calcium ferrite-type CaAl2O4 (Pnma) by r2SCAN → K/μ 1.49, P-wave velocity VP 9.87 km s⁻¹, shear-wave speed cs 5.87 km s⁻¹, mean acoustic wave velocity 6.50 km s⁻¹, Debye temperature TD 917 K, glass limit of κ_lat 2.7 W m-1 K-1
K2ReI6 (P21/c, monoclinic) by r²SCAN+rVV10 → K/μ 2.62, P-wave velocity VP 2.09 km s⁻¹, shear-wave speed cs 1.05 km s⁻¹, mean acoustic wave velocity 1.18 km s⁻¹, Debye temperature TD 104 K, glass limit of κ_lat 0.21 W m-1 K-1
MgZr6In (P4/mmm, tetragonal) by r2SCAN (remark: metallic, and in good metals electrons carry most of the heat) → K/μ 1.83, P-wave velocity VP 4.95 km s⁻¹, shear-wave speed cs 2.78 km s⁻¹, mean acoustic wave velocity 3.10 km s⁻¹, Debye temperature TD 327 K, glass limit of κ_lat 0.74 W m-1 K-1
delafossite TlYbSe2 by r²SCAN+rVV10 → K/μ 1.82, P-wave velocity VP 3.09 km s⁻¹, shear-wave speed cs 1.74 km s⁻¹, mean acoustic wave velocity 1.94 km s⁻¹, Debye temperature TD 191 K, glass limit of κ_lat 0.40 W m-1 K-1
Pd3AuSn6 (R-3m) by r2SCAN (remark: metallic, and in good metals electrons carry most of the heat) → K/μ 3.46, P-wave velocity VP 3.73 km s⁻¹, shear-wave speed cs 1.70 km s⁻¹, mean acoustic wave velocity 1.92 km s⁻¹, Debye temperature TD 203 K, glass limit of κ_lat 0.50 W m-1 K-1
Sc3GaAl2 (P4/mmm, tetragonal) by r2SCAN (remark: metallic, and in good metals electrons carry most of the heat) → K/μ 1.93, P-wave velocity VP 6.06 km s⁻¹, shear-wave speed cs 3.35 km s⁻¹, mean acoustic wave velocity 3.74 km s⁻¹, Debye temperature TD 417 K, glass limit of κ_lat 1.0 W m-1 K-1
NaMnAs (P4/nmm) by r2SCAN → K/μ 1.43, P-wave velocity VP 4.35 km s⁻¹, shear-wave speed cs 2.62 km s⁻¹, mean acoustic wave velocity 2.90 km s⁻¹, Debye temperature TD 315 K, glass limit of κ_lat 0.71 W m-1 K-1
ZnGaAlSe4 (I-4) by r2SCAN → K/μ 1.63, P-wave velocity VP 4.16 km s⁻¹, shear-wave speed cs 2.42 km s⁻¹, mean acoustic wave velocity 2.68 km s⁻¹, Debye temperature TD 276 K, glass limit of κ_lat 0.60 W m-1 K-1
Y2NiSi3 (P6/mmm, hexagonal) by r2SCAN (remark: metallic, and in good metals electrons carry most of the heat) → K/μ 1.38, P-wave velocity VP 6.75 km s⁻¹, shear-wave speed cs 4.10 km s⁻¹, mean acoustic wave velocity 4.53 km s⁻¹, Debye temperature TD 510 K, glass limit of κ_lat 1.2 W m-1 K-1
TiBr2 (P-3m1, trigonal) by r²SCAN+U+rVV10 → K/μ 1.82, P-wave velocity VP 2.87 km s⁻¹, shear-wave speed cs 1.62 km s⁻¹, mean acoustic wave velocity 1.80 km s⁻¹, Debye temperature TD 178 K, glass limit of κ_lat 0.38 W m-1 K-1
Rb2Pb(SeO4)2 (R-3m, rhombohedral) by r2SCAN → K/μ 2.13, P-wave velocity VP 3.64 km s⁻¹, shear-wave speed cs 1.96 km s⁻¹, mean acoustic wave velocity 2.19 km s⁻¹, Debye temperature TD 257 K, glass limit of κ_lat 0.65 W m-1 K-1
Y8GeTe3S3 (R-3m) by r²SCAN+rVV10 (remark: metallic, and in good metals electrons carry most of the heat) → K/μ 1.66, P-wave velocity VP 4.90 km s⁻¹, shear-wave speed cs 2.84 km s⁻¹, mean acoustic wave velocity 3.15 km s⁻¹, Debye temperature TD 316 K, glass limit of κ_lat 0.67 W m-1 K-1
Cr2FeNi9 (P4/mmm) by r2SCAN (remark: metallic, and in good metals electrons carry most of the heat) → K/μ 1.86, P-wave velocity VP 6.23 km s⁻¹, shear-wave speed cs 3.49 km s⁻¹, mean acoustic wave velocity 3.88 km s⁻¹, Debye temperature TD 520 K, glass limit of κ_lat 1.5 W m-1 K-1
Cr3Al (Pm-3n, cubic) by r2SCAN (remark: metallic, and in good metals electrons carry most of the heat) → K/μ 1.27, P-wave velocity VP 5.89 km s⁻¹, shear-wave speed cs 3.66 km s⁻¹, mean acoustic wave velocity 4.03 km s⁻¹, Debye temperature TD 492 K, glass limit of κ_lat 1.2 W m-1 K-1
Pd2AgAu9 (P4/mmm) by r2SCAN (remark: metallic, and in good metals electrons carry most of the heat) → K/μ 6.50, P-wave velocity VP 3.29 km s⁻¹, shear-wave speed cs 1.17 km s⁻¹, mean acoustic wave velocity 1.33 km s⁻¹, Debye temperature TD 154 K, glass limit of κ_lat 0.47 W m-1 K-1
LaPd4Sn2 (I4/mcm, tetragonal) by r2SCAN (remark: metallic, and in good metals electrons carry most of the heat) → K/μ 5.10, P-wave velocity VP 4.04 km s⁻¹, shear-wave speed cs 1.59 km s⁻¹, mean acoustic wave velocity 1.80 km s⁻¹, Debye temperature TD 198 K, glass limit of κ_lat 0.55 W m-1 K-1
TiCoRhCu (Pmmm, orthorhombic) by r2SCAN (remark: metallic, and in good metals electrons carry most of the heat) → K/μ 1.98, P-wave velocity VP 6.00 km s⁻¹, shear-wave speed cs 3.29 km s⁻¹, mean acoustic wave velocity 3.67 km s⁻¹, Debye temperature TD 469 K, glass limit of κ_lat 1.3 W m-1 K-1
Y3AsSe6 (Cmc21) by r²SCAN+rVV10 → K/μ 2.19, P-wave velocity VP 4.07 km s⁻¹, shear-wave speed cs 2.17 km s⁻¹, mean acoustic wave velocity 2.42 km s⁻¹, Debye temperature TD 243 K, glass limit of κ_lat 0.53 W m-1 K-1
K2NiF4-type SrLaCoO4 (I4mm, tetragonal) by r²SCAN+U → K/μ 1.74, P-wave velocity VP 6.62 km s⁻¹, shear-wave speed cs 3.77 km s⁻¹, mean acoustic wave velocity 4.19 km s⁻¹, Debye temperature TD 535 K, glass limit of κ_lat 1.4 W m-1 K-1
LaFeGeN (P4/nmm, tetragonal) by r2SCAN (remark: metallic, and in good metals electrons carry most of the heat) → K/μ 1.94, P-wave velocity VP 5.36 km s⁻¹, shear-wave speed cs 2.96 km s⁻¹, mean acoustic wave velocity 3.30 km s⁻¹, Debye temperature TD 387 K, glass limit of κ_lat 0.97 W m-1 K-1
UNi2Al3 (P6/mmm, hexagonal) by r2SCAN (remark: metallic, and in good metals electrons carry most of the heat) → K/μ 1.39, P-wave velocity VP 5.65 km s⁻¹, shear-wave speed cs 3.43 km s⁻¹, mean acoustic wave velocity 3.79 km s⁻¹, Debye temperature TD 451 K, glass limit of κ_lat 1.1 W m-1 K-1
Mn2N (P42/mnm, tetragonal) by r2SCAN (remark: metallic, and in good metals electrons carry most of the heat) → K/μ 1.83, P-wave velocity VP 5.96 km s⁻¹, shear-wave speed cs 3.35 km s⁻¹, mean acoustic wave velocity 3.73 km s⁻¹, Debye temperature TD 493 K, glass limit of κ_lat 1.4 W m-1 K-1
LaIrSbO (P4/nmm) by r2SCAN (remark: metallic, and in good metals electrons carry most of the heat) → K/μ 1.91, P-wave velocity VP 4.06 km s⁻¹, shear-wave speed cs 2.25 km s⁻¹, mean acoustic wave velocity 2.51 km s⁻¹, Debye temperature TD 275 K, glass limit of κ_lat 0.65 W m-1 K-1
Zn2MnN3 (Cmc21, orthorhombic) by r2SCAN → K/μ 2.38, P-wave velocity VP 6.92 km s⁻¹, shear-wave speed cs 3.59 km s⁻¹, mean acoustic wave velocity 4.02 km s⁻¹, Debye temperature TD 535 K, glass limit of κ_lat 1.6 W m-1 K-1
Sr4Pt3Ge (Pmm2, orthorhombic) by r2SCAN (remark: metallic, and in good metals electrons carry most of the heat) → K/μ 2.48, P-wave velocity VP 3.12 km s⁻¹, shear-wave speed cs 1.60 km s⁻¹, mean acoustic wave velocity 1.79 km s⁻¹, Debye temperature TD 176 K, glass limit of κ_lat 0.38 W m-1 K-1
MgMn2Pd9 (P4/mmm, tetragonal) by r2SCAN (remark: metallic, and in good metals electrons carry most of the heat) → K/μ 3.02, P-wave velocity VP 4.69 km s⁻¹, shear-wave speed cs 2.25 km s⁻¹, mean acoustic wave velocity 2.53 km s⁻¹, Debye temperature TD 306 K, glass limit of κ_lat 0.84 W m-1 K-1
MgIrZn4 (P6/mmm, hexagonal) by r2SCAN (remark: metallic, and in good metals electrons carry most of the heat) → K/μ 1.82, P-wave velocity VP 4.67 km s⁻¹, shear-wave speed cs 2.63 km s⁻¹, mean acoustic wave velocity 2.92 km s⁻¹, Debye temperature TD 358 K, glass limit of κ_lat 0.93 W m-1 K-1
ZnCr2O6 (C2/m) by r²SCAN+U → K/μ 2.12, P-wave velocity VP 4.68 km s⁻¹, shear-wave speed cs 2.52 km s⁻¹, mean acoustic wave velocity 2.81 km s⁻¹, Debye temperature TD 362 K, glass limit of κ_lat 1.0 W m-1 K-1
CuZnF5 (P21/c) by r2SCAN → K/μ 2.60, P-wave velocity VP 4.28 km s⁻¹, shear-wave speed cs 2.16 km s⁻¹, mean acoustic wave velocity 2.42 km s⁻¹, Debye temperature TD 319 K, glass limit of κ_lat 0.94 W m-1 K-1
LaAgGa (Imm2, orthorhombic) by r2SCAN (remark: metallic, and in good metals electrons carry most of the heat) → K/μ 2.26, P-wave velocity VP 3.75 km s⁻¹, shear-wave speed cs 1.98 km s⁻¹, mean acoustic wave velocity 2.21 km s⁻¹, Debye temperature TD 229 K, glass limit of κ_lat 0.52 W m-1 K-1
Pd2CuZn3Al3 (P-62m, hexagonal) by r2SCAN (remark: metallic, and in good metals electrons carry most of the heat) → K/μ 2.62, P-wave velocity VP 5.26 km s⁻¹, shear-wave speed cs 2.64 km s⁻¹, mean acoustic wave velocity 2.97 km s⁻¹, Debye temperature TD 365 K, glass limit of κ_lat 1.0 W m-1 K-1
Y6As2P3Te (C2/m, monoclinic) by r2SCAN (remark: metallic, and in good metals electrons carry most of the heat) → K/μ 1.44, P-wave velocity VP 5.62 km s⁻¹, shear-wave speed cs 3.38 km s⁻¹, mean acoustic wave velocity 3.73 km s⁻¹, Debye temperature TD 383 K, glass limit of κ_lat 0.82 W m-1 K-1